Simulation summary

Crystal	Symmetry	Case	Functional	Remark	Result
tetragonal barium titanate	-	interstitial Na atom	r2SCAN with HSE06 band edges + a hydrogenic model with r2SCAN's band mass	the perfect host is probably unstable at 0 K; a lower state may be missing; the host's gap is unsure	(0/+1) thermodynamic transition level above the valence band edge 3.31 eV; (0/+1) thermodynamic transition level below the conduction band edge 0.00 eV
zinc-blende Ge$_{0.5}$Si$_{0.5}$	-	Rh at the Ge position	hybrid DFT (HSE06)	less sure for a partly filled d or f shell; not converged with the cell's size	(0/+1) thermodynamic transition level above the valence band edge 0.32 eV; (0/+1) thermodynamic transition level below the conduction band edge 0.78 eV; (−1/0) thermodynamic transition level above the valence band edge 0.70 eV; (−1/0) thermodynamic transition level below the conduction band edge 0.40 eV
Pd adatom defect in free-standing monolayer MoSe$_{2}$ (2H phase)	-	-	hybrid DFT (HSE06)	such values missed their lab check	(0/+1) thermodynamic transition level above the valence band edge -0.18 eV; (0/+1) thermodynamic transition level below the conduction band edge 2.15 eV; (+1/0) charge transition level relative to the vacuum level -5.90 eV
A-type lanthanum oxide	-	interstitial W atom	G0W0 from r2SCAN + r2SCAN relaxation energies	a lower state may be missing; spin-orbit coupling matters here, and is left out; less sure for a partly filled d or f shell; r2SCAN misplaces the host's 4f levels; the host's gap may be too narrow; not converged with the cell's size; not checked against measurements	(+1/+2) thermodynamic transition level above the valence band edge 3.51 eV; (0/+1) thermodynamic transition level above the valence band edge 4.05 eV
α-gallium oxide	R$\bar{3}$c	Bi at the Ga position	G0W0 from r2SCAN + r2SCAN relaxation energies	spin-orbit coupling matters here, and is left out; a charge may not be stable; the host's gap may be too narrow; not converged with the cell's size; not checked against measurements	(+1/+2) thermodynamic transition level above the valence band edge 2.42 eV; (0/+1) thermodynamic transition level above the valence band edge 2.54 eV
alpha-gallium nitride	-	F at the N position	G0W0 from r2SCAN + r2SCAN relaxation energies	the host's gap may be too narrow; not converged with the cell's size; not checked against measurements	(0/+2) thermodynamic transition level above the valence band edge 2.85 eV
GeAsSe	Pnna	interstitial F	hybrid DFT (HSE06)	a lower state may be missing; this method missed its lab check	(−1/+1) thermodynamic transition level above the valence band edge 1.18 eV; (−1/+1) thermodynamic transition level below the conduction band edge 1.13 eV
freestanding 1T-PtSe$_{2}$ monolayer with one Na adatom	-	-	rev-vdW-DF2	depends on the cell's size; such values missed their lab check	(0/+1) thermodynamic transition level above the valence band edge 0.88 eV; (0/+1) thermodynamic transition level below the conduction band edge 0.42 eV; (+1/0) charge transition level relative to the vacuum level -4.98 eV; (−1/0) thermodynamic transition level above the valence band edge 1.60 eV; (−1/0) thermodynamic transition level below the conduction band edge -0.29 eV; (0/-1) charge transition level relative to the vacuum level -4.27 eV
diamond (carbon)	-	substitutional Y, in its lowest form at each charge	DFT (r2SCAN)	-	(−1/0) thermodynamic transition level above the valence band edge 1.91 eV; d(E$_{T}$ − E$_{V}$)/dp, 0/-1 level 2 meV/GPa; pressure derivative of the (0/-1) level depth below the conduction-band minimum 3 meV/GPa
N on O's site in amorphous In-Ga-Zn oxide (In:Ga:Zn = 2:2:1)	-	at an O site originally bonded to Ga at 1.82 Å, Ga at 1.86 Å, Zn at 1.95 Å	DFT (r2SCAN)	a learned potential made the glass; not checked against measurements, and a related check on crystals missed; one site in one model	(−1/+1) thermodynamic transition level above the valence band edge 0.98 eV
diamond-cubic Ge	Fd-3m	I on Ge's site	r2SCAN with HSE06 band edges	an unsure finite-size correction; spin-orbit coupling matters here, and is left out; this method missed its lab check	(0/+1) thermodynamic transition level above the valence band edge 0.55 eV; (0/+1) thermodynamic transition level below the conduction band edge 0.21 eV
rutile tin dioxide	P4$_{2}$/mnm	Ru at the Sn position	r2SCAN with HSE06 band edges	less sure for a partly filled d or f shell; the host's gap may be too narrow	(+1/+2) thermodynamic transition level above the valence band edge 0.43 eV; (+1/+2) thermodynamic transition level below the conduction band edge 2.42 eV; (0/+1) thermodynamic transition level above the valence band edge 1.71 eV; (0/+1) thermodynamic transition level below the conduction band edge 1.14 eV
GeSi3	P-4m2	Re on Si's site, an ordered alloy, on the 1c site with 4 Si neighbours at a mean 2.36 Å	hybrid DFT (HSE06)	spin-orbit coupling matters here, and is left out; less sure for a partly filled d or f shell; this method missed its lab check	(−1/0) thermodynamic transition level above the valence band edge 0.33 eV; (−1/0) thermodynamic transition level below the conduction band edge 0.60 eV
4H-silicon carbide	P6$_{3}$mc	defect pair of B at the C position and a vacant C site, in its lowest form at each charge	hybrid DFT (HSE06)	not checked against measurements	(−1/0) thermodynamic transition level above the valence band edge 2.01 eV; d(E$_{T}$ − E$_{V}$)/dp, 0/-1 level -4 meV/GPa; pressure derivative of the (0/-1) level depth below the conduction-band minimum 7 meV/GPa
IGZO	P2/m	Zn antisite on the Ga site, with its cations ordered, net spin 1 μB at charge 0 and 0 μB at charge -1	DFT (r2SCAN)	this method missed its lab check	(−1/0) thermodynamic transition level above the valence band edge 0.21 eV; (−1/0) thermodynamic transition level below the conduction band edge 1.58 eV
CH occupying one tellurium site in suspended monolayer GaTe	-	-	r2SCAN+rVV10 with spin–orbit coupling	such values missed their lab check	(0/+1) thermodynamic transition level above the valence band edge -0.28 eV; (0/+1) thermodynamic transition level below the conduction band edge 1.99 eV; (+1/0) charge transition level relative to the vacuum level -5.68 eV; (−1/0) thermodynamic transition level above the valence band edge 0.37 eV; (−1/0) thermodynamic transition level below the conduction band edge 1.34 eV; (0/-1) charge transition level relative to the vacuum level -5.04 eV